First-principles data

formula & space group & system & functional & remark & result \\
\hline
Ba2AuCuAs2 & P-6m2 & - & HSE06 & doubtful: it includes the strain energy of another functional's geometry & formation enthalpy -0.98 eV/atom \\
Li2BeSn & F-43m, #216 & - & PBEsol & - & atomic volume 14.6 Å3/atom \\
AlB2-type uranium disilicide & - & +3% isotropic strain within the (10-10) plane & PBEsol & without LO-TO splitting & highest phonon wavenumber at q = 0 (without LO–TO splitting) 479 cm-1 \\
RuAgF6 & R-3, #148 & -1.2% uniaxial deformation along [0001] & r²SCAN & doubtful & electron band mass 1.91 m0 \\